{"compound": "FrNH2", "space_group": "P21/m", "method": "DFT (r2SCAN)", "N–H nearest-neighbor distance [angstrom]": 1.02, "Fr–N nearest-neighbor distance [angstrom]": 3.20}